Calculated properties

With PBEsol, we obtain for Li$_{2}$RaGeSe$_{4}$ in I$\bar{4}$2m a formation enthalpy of -1.12 eV atom⁻¹.